formula & symmetry & case & theory & remark & result \\
\hline
SiH3 on α-cristobalite SiO2(101) with 2.4 trimethylsiloxy and 2.4 OH groups per nm² & - & molecularly adsorbed at 0.61 per nm² & HSE06-D3//r2SCAN+rVV10 & not checked against measurements; distant slab atoms move, so it may depend on the cell's size; one of several forms of this termination; at best metastable, as a reacted form is lower in r2SCAN+rVV10 & adsorption energy (negative if bound) -0.26 eV \\
orthorhombic RhSi (rhodium monosilicide) & Pnma & native silicon interstitial (Si_{i}) & r2SCAN & may depend on the cell's size & relaxation volume (192-site supercell) 14.8 Å³; distance from the defect atom to the nearest Si atom 2.28 Å; Bader charge of the Si defect atom 0.70 e \\
P42/nmc-phase Hf0.5Zr0.5O2 with 6.25% Al and 6.25% Sc cation substitution, compensated by vacancies on 3.12% of the O sites & - & fully relaxed, single Hf14Zr14Al2Sc2O62 SQS & HSE06 on r2SCAN+rVV10 geometries & not checked against measurements; a more distorted form of the stress-free polar phase is lower; the tetragonal cell is distorted, and is tetragonal only on average & highest filled level relative to the polar Pca21 phase's (aligned at the anions) -0.10 eV; lowest empty level relative to the polar Pca21 phase's (aligned at the anions) 0.46 eV \\
aniline adsorbed on bare Co(0001) & - & coverage 1.19 per nm², intact & vdW-DF2 & - & shortest bond from adsorbate N to surface Co 2.30 Å \\
F at the Mo/β-Si3N4 coincidence phase boundary, (110) plane of Mo against (0001) plane of β-Si3N4 & - & solute coverage 1 atom per 1.05 nm², 15:2 coincidence cell, 19.5° rotation, Si3N4 strained 3.6% and 1.5% & r2SCAN & not checked against measurements; an idealized interface, with no sites tried inside the Si3N4; a lower, rearranged form isn't counted; the fracture surfaces are metastable & free-surface segregation energy from a substitutional site in bulk Mo (negative if bound) (solute on the Mo fracture surface) -5.30 eV \\
amorphous Ta2O5 with 4.7 OH per 100 Å² of surface & - & reaction O-H* + Ru(EtCp)2 → O-Ru(EtCp)* + EtCpH (Ru(EtCp)2 = bis(ethylcyclopentadienyl)ruthenium) at a full inhibitor layer of acetylacetone (enol) (bound by Hacac + OH* → C5H7O2* + H2O; 3.1 per nm²), less one molecule per cell,, 1.27 nm² supercell, gas pressure 10 Pa & transition-state theory on optB88-vdW//r2SCAN+rVV10 & not checked against measurements; a lower path may exist; one patch of a glass that a learned potential made; the slab has a lower form; with estimated vibrations & Arrhenius activation energy of the reaction from the adsorbed state (250 °C) 2.29 eV; log10 of the rate constant of the reaction from the adsorbed state in s⁻¹ (250 °C) -10.1; log10 of the reverse rate constant in s⁻¹ (250 °C) 1.9; log10 of the reaction probability per collision (250 °C) -16.2 \\
aqueous cleavage of the In-N bond of [In(OH)3-NH2]⁻ (a cluster model of InN in an alkali) by acid hydrolysis with H3O⁺ & - & 3 additional explicit water molecules, 1 M etchant, hydrolysis & PBE0-D3(BJ)/SMD//B3LYP-D4 & this method missed its lab check; includes the metal's uptake of water; the metal may hold too few waters & Gibbs energy of the reactant complex relative to the separated reactants (25 °C) -114.4 kJ/mol; Gibbs energy of the transition state relative to the separated reactants (In-N breaks, 25 °C) -73.6 kJ/mol; Gibbs energy of the product complex relative to the separated reactants (25 °C) -103.0 kJ/mol \\
reaction Rh(acac)(cod)* → Rh(acac)* + cod* on Rh(111) precovered with 2.5 CH3 per nm² & - & 1.57 nm² cell, acac: acetylacetonate, cod: 1,5-cyclooctadiene & rev-vdW-DF2 & this method missed its lab check on clean surfaces' barriers; the search may have missed a lower arrangement of the layer; DFT didn't follow the whole path & energy of the transition state relative to the gas-phase reactant -0.92 eV \\
InGaZnO4 quenched into the amorphous state at 270 K ps⁻¹ & - & O atom (neighbours Ga at 1.83 Å (which has 4 O), Ga at 1.87 Å (4 O), In at 2.16 Å (5 O); 2.41 Å from the defect) at an O vacancy (charge +2; the missing O was bonded to 3 In and 1 Ga; nearest metals In at 2.2 Å, In at 2.3 Å, Ga at 2.3 Å, In at 2.7 Å and In at 3.4 Å) & LAK ΔSCF on r2SCAN geometries & not checked against measurements; a learned potential made the glass; the structure isn't a minimum in HSE06; without the cell's charged background, about 0.2 eV higher per unit of positive charge & core-level O 1s binding-energy shift (relative to its element's mean in the defect-free film) 1.40 eV \\
the gas-phase ligand exchange TaBr5 + SiH2Cl2 → TaBr4Cl + SiH2BrCl & - & - & r2SCAN-D4//ωB97X-D3(BJ) & not checked against measurements & activation enthalpy at 298 K (from separated reactants, singlet path) 66.9 kJ/mol \\
wurtzite Al0.67Sc0.33N(0001) thin film sandwiched between TiN(001) electrodes under short-circuit conditions & - & 8 cation planes in the film, cation-ordered with zigzag chains of the minority species, lattice mismatch taken up by straining the rock-salt TiN, sharp-interface monodomain model & PBEsol on r2SCAN+rVV10 geometries & the same calculation in HSE06 missed its lab check; the electrode is strained by up to 5.6%; a band edge is near the Fermi level in r2SCAN+rVV10, so carriers may spill into the film & electron barrier (interface that the polarization points away from) 0.93 eV; electron barrier (interface that the polarization points toward) 0.00 eV; hole barrier (interface that the polarization points away from) 1.58 eV; hole barrier (interface that the polarization points toward) 2.52 eV \\
non-crystalline Ga-Zn oxide of metal composition Ga:Zn = 1:2 & - & O atom (bonded to 1 Ga and 3 Zn at 1.84 to 2.09 Å), quenched, defect-free, sample ID 1 & r2SCAN & such values missed their lab check; a learned potential made the glass; the sign means little, as η is near 1 & quadrupole coupling C_Q of ¹⁷O -2.71 MHz; field-gradient asymmetry η 0.92 \\
gas-phase reaction Cr(acac)3 + NH3 → Cr(NH2)(acac)2 + Hacac & - & acac: acetylacetonato & ωB97M(2)//PBE0-D3(BJ) & not checked against measurements & reaction enthalpy at 298 K 160.0 kJ/mol \\
first intermediate in the aqueous cleavage of the Si-N bond of Si(NH2)3-NHSi(CH3)3 (a cluster model of SiCN) by HF with H3O⁺ & - & 3 further explicit waters, etchant at 1 mol/L, its parts already together, associative path; at this point: adduct & B3LYP-D4/C-PCM & - & Si-N distance (bond to the leaving group) 1.737 Å; Si-F distance (new bond) 1.646 Å; angle between the new bond and the bond to the leaving group 115 degrees \\
gas-phase ion-pair formation e⁻ + WOCl4(OMe2) → WCl4(OMe2)⁺ + O⁻ + e⁻ & - & - & ωB97M-V//ωB97X-D3(BJ) & not checked against measurements & thermochemical threshold energy at 0 K 11.82 eV \\
the product complex of the gas-phase ligand exchange Ru(Me-amd)2(CO)2 + Si2H6 → RuH(Me-amd)(CO)2 + CH3NC(CH3)N(CH3)SiH2SiH3 & - & singlet; Me-amd: N,N'-dimethylacetamidinate & ωB97M-V//ωB97X-D3(BJ) & not checked against measurements & enthalpy at 298 K relative to the separated reactants -72.8 kJ/mol \\
aqueous-phase reaction of F⁻ with SiH2(SiH3)-SiH3 (Si cluster model) that breaks the Si-Si bond & - & 1 further explicit water, etchant at 1 mol/L, associative path & DLPNO-CCSD(T)/CBS//B3LYP-D4 plus ωB97M-V/SMD solvation & this method missed its lab check; with so few waters the separated reactants lie too high, so the etchant seems too reactive & Gibbs energy of the reactant complex relative to the separated reactants (25 °C) 23.7 kJ/mol; Gibbs energy of the first transition state relative to the separated reactants (Si-F forms, 25 °C) 29.7 kJ/mol; Gibbs energy of the first intermediate relative to the separated reactants (adduct, 25 °C) 17.8 kJ/mol; Gibbs energy of the second transition state relative to the separated reactants (Si-Si breaks, 25 °C) 57.8 kJ/mol; Gibbs energy of the second intermediate relative to the separated reactants (with the bond broken and a new group on the center, 25 °C) 55.3 kJ/mol; Gibbs energy of the third intermediate relative to the separated reactants (with the bond broken and a new group on the center, 25 °C) 58.7 kJ/mol \\
AlN(10-10), with one NH2 on each top Al and one H on each top N, after adsorbing 1.1 HF per nm² & - & cell area 0.93 nm² & r2SCAN+rVV10 & - & mean Bader charge before the modification (surface Al bonded to 1 F of the added atoms) 2.51 e; mean Bader charge after the modification (surface Al bonded to 1 F of the added atoms) 2.53 e; mean length of the intact back bonds to N before the modification (surface Al bonded to 1 F of the added atoms) 1.898 Å; mean length of the intact back bonds to N after the modification (surface Al bonded to 1 F of the added atoms) 1.876 Å \\
2×1-reconstructed (100) face of germanium with one hydrogen atom chemisorbed on every dimer atom & - & band of the skeletal bend at Mo bonded to Cl, Ge and two O (one mode per cell) at the reacting site after the step Ge-H* + MoO2Cl2 → Ge-MoO2Cl* + HCl, simulation cell of 1.3 nm² & r2SCAN+rVV10 & not checked against measurements; this method's intensities are noisy on Si and Ge, and weak ones by twofold or more; the product may have lower forms & infrared intensity (per cell, field normal to the surface) 0.2 km/mol \\
zinc blende gallium monophosphide & - & substitutional hafnium impurity at the gallium site (Hf_{Ga}), charge state +1 & r2SCAN & - & on-site force constant of Hf (in any direction) 15.6 eV/Å² \\
CF3COOH on Ru(0001) precovered with 0.25 ML O in hcp sites, (2×2) cell & - & molecularly adsorbed at 0.99 per nm² & r2SCAN+rVV10 & - & net Bader charge on the adsorbate -0.01 e; work function change on adsorption -0.03 eV \\
one Ti atom on free-standing pristine monolayer 1T-ZrS2 & - & at the transition state for passing through & r2SCAN+rVV10 & - & distance from the sheet's mid-plane 0.55 Å; Bader charge of Ti 1.43 e; Hirshfeld moment of Ti 0.07 μB; net spin moment 0 μB; shortest Ti-S distance 2.33 Å; shortest Ti-Zr distance 2.70 Å \\
the gas-phase ion-pair formation e⁻ + Mo(EtCp)(CO)(NO) → Mo(CO)(NO)⁺ + EtCp⁻ + e⁻ & - & - & ωB97M-V//ωB97X-D3(BJ) & not checked against measurements; the double hybrid and the other functionals disagree; spin-contaminated & thermochemical threshold energy at 0 K 9.82 eV \\
clean RuAl(110) & - & surface Al atom (bonded to 6 Ru and 4 Al, and to Cl of the adsorbate; 0.1 Å below the adsorbate-free surface's top heavy atom) beside reacted TaCl5 (split into Cl4Ta (on Al and Ru) and Cl (on Al and Ru)), at a coverage of 1.00/nm² & PBEsol ΔSCF on r2SCAN+rVV10 geometries & its lab check passed, but had no case like this; its calibration, in a metal, may not carry over; other products may be lower & core-level Al 2p3/2 binding energy (from the Fermi level, calibrated to one measured line) 72.40 eV \\
HfO2 on (001)-oriented Si & - & O atom (bonded to 3 Hf at 2.01 to 2.18 Å; 3.7 Å from the defect's centre; 3.1 Å into the amorphous HfO2 from the interface) at an O vacancy (charge +1; spin moment 1 μB; 0.9 Å into the amorphous HfO2 from the interface) in a stack & r2SCAN ΔSCF on HSE06 geometries & atoms' shifts narrowly missed their lab check; one small model of the interface; the mean of any spin-split line & core-level O 1s binding-energy shift (relative to the mean line inside the amorphous HfO2 without the defect) 0.27 eV \\
tetragonal (P42/nmc) Hf0.5Zr0.5O2 with La on 6.25% of the cation sites and compensating vacancies on 1.56% of the O sites & - & clamped to the polar phase's (001) plane at -2% biaxial strain, in its own lowest orientation, one quasi-random Hf15Zr15La2O63 cell & LDA & the same calculation in r2SCAN+rVV10 missed its lab check & mean static permittivity (at fixed strain) 41.4; static permittivity normal to the film (at fixed strain, with its fourfold axis in the film's plane) 49.7; lowest principal static permittivity (at fixed strain) 23.3; middle principal static permittivity (at fixed strain) 47.6; highest principal static permittivity (at fixed strain) 53.3 \\
reaction Al(C2H5)2(dmap)* → Al(C2H5)(dmap)* + C2H5* on Al-terminated θ-CuAl2(001) & - & dmap: 1-dimethylamino-2-propoxide & RPBE//rev-vdW-DF2 & this method puts whole depositions too far uphill & reaction energy (each species adsorbed separately) -0.53 eV \\
amorphous In-Ga-Zn-O (In:Ga:Zn = 1:1:2) & - & O atom (bonded to 1 In, 1 Ga and 2 Zn at 1.86 to 2.31 Å), quenched, defect-free, sample ID 5 & r2SCAN with semicore states & such values missed their lab check; a learned potential made the glass & quadrupole coupling C_Q of ¹⁷O 3.25 MHz \\
FeH(CO)2 → FeH(CO) + CO (gas phase) & - & - & r2SCAN-D4//ωB97X-D3(BJ) & not checked against measurements; a ground state's spin is unsure & bond dissociation energy at 0 K 0.96 eV \\
TiO2 (anatase, 16 f.u.) with 2 of the Ti sites occupied by Dy and 1 of the O sites vacant & - & most stable configuration found, fully relaxed, Pm symmetry, ideal anatase axes, a ≤ b & LDA & not checked against measurements; the anatase cell is probably only metastable; functionals disagree on whether it's polar; includes local shifts around the defects & mean polar displacement of Ti along a 0.000 Å; mean polar displacement of Ti along b 0.005 Å; mean polar displacement of Ti along c 0.006 Å \\
the Σ41 (540)[001] symmetric tilt grain boundary in diamond-cubic Si & - & - & PBEsol & not checked against measurements; may depend on the cell's size & work of separation 2.60 J/m² \\
Pca2_1 ZrO2 (111) slab in vacuum (5 cation layers) & - & polar axis along c, 1 O per surface replaced by 2 Cl each, per 46 Å² cell & r2SCAN+rVV10 & not checked against measurements; it may have no barrier to the lower form; only metastable & mean bond length of Cl bound to 2 cations (at the polarization's positive face) 2.72 Å; mean Bader charge of Cl bound to 2 cations (at the polarization's positive face) -0.70 e; mean bond length of Cl bound to 3 cations (at the polarization's positive face) 2.76 Å; mean Bader charge of Cl bound to 3 cations (at the polarization's positive face) -0.72 e; mean bond length of O bound to 2 cations (at the polarization's positive face) 1.99 Å; mean Bader charge of O bound to 2 cations (at the polarization's positive face) -1.24 e \\